Computed values

Crystal & System & Method & Remark & Greatest depth of the Ne (below the host's highest atom, negative above it) [Å] & Closest approach of the projectile to any Cl atom [Å] & Closest approach of the projectile to any Ga atom [Å] & Closest approach of the projectile to any N atom [Å] & Greatest recoil energy of any of the slab's N atoms [eV] & Greatest recoil energy of any of the slab's Ga atoms [eV] \\
\hline
GaN(0001), with three Cl for every four top Ga atoms & one impact of a neutral 25 eV Ne atom, incident along the normal, on a line that passes 1.42 Å from Cl 1.8 Å above the top and 0.16 Å from Ga 0.1 Å below the top, slab at 0 K & r²SCAN molecular dynamics & one trajectory, not a mean & -0.64 & 1.69 & 1.51 & 1.56 & 3.88 & 2.43 \\